According to rev-vdW-DF2, Al(N(CH3)2) adsorbed on Al/Rh-terminated RhAl(110) precovered with 4.0 Cl per nm² (1.01 nm² surface supercell) has a nearest-neighbour Al_ads–Rh_surf distance of 2.56 angstrom, a minimum Al-Al bond length between adsorbate and surface of 2.86 angstrom, an aluminum–nitrogen bond length in the adsorbate of 1.80 angstrom and a carbon–nitrogen bond length in the adsorbate of 1.45 angstrom.